DFT results

## ordered InZrSe1.5S1.5 (space group Pm, no. 6)
DFT-HSE06 results
theoretical band gap: 0.00 eV